Calculated properties

[HSE06 on r2SCAN geometries] amorphous GaZnO_x (Ga/Zn = 2/1), Ga atom (bonded to 4 O; 3.83 Å from the defect) at interstitial H (charge -1; as H on metal; nearest metals Ga at 1.7 Å, Zn at 1.8 Å, Ga at 2.2 Å, Zn at 3.0 Å and Ga at 3.1 Å) (remark: such values missed their lab check; a learned potential made the glass; usually not the lowest form at this charge; the sign means little, as η is near 1): ⁷¹Ga C_Q = 21.1 MHz
[LAK on r2SCAN geometries] amorphous In-Ga oxide (In:Ga = 1:5), Ga atom (bonded to 5 O; 3.57 Å from the defect) at an O vacancy (charge +2; the missing O was bonded to 1 In and 2 Ga; nearest metals Ga at 2.5 Å, In at 2.7 Å, In at 3.4 Å, Ga at 3.6 Å and Ga at 3.7 Å) (remark: such values missed their lab check; a learned potential made the glass; includes a lasting rearrangement of the glass): ⁷¹Ga C_Q = 11.2 MHz